Simulation summary

compound, space group, theory, "electrons per atom (filled shells, Tb 5d)", "band centre from the Fermi level (filled shells, Tb 5d) [eV]", "electrons per atom (filled shells, Ru 4d)", "band centre from the Fermi level (filled shells, Ru 4d) [eV]", "electrons per atom (filled shells, B 2p)", "band centre from the Fermi level (filled shells, B 2p) [eV]"
TbRuB2, Pnma, DFT-r2SCAN, 2.1, -2.83, 7.1, -2.75, 2.4, -3.88